crystal & system & functional & remark & isotropic ¹⁷O hyperfine coupling a [MHz] & axial ¹⁷O hyperfine coupling b (A∥ = a + 2b) [MHz] \\
\hline
low quartz (SiO$_2$) & F–Hf defect pair (F$_{\mathrm{O}}$–Hf$_{\mathrm{Si}}$), charge 0, spin 1/2, about C1 symmetry, nucleus: O with 2 Si at 1.62 Å, 1.62 Å from the atom with the most spin, the lower in isotropic coupling's size of 2 such & r²SCAN on HSE06 geometries & this charge is never the stable one; in a test radical the isotropic part was over 25% off the all-electron value & -45.6 & -4.15 \\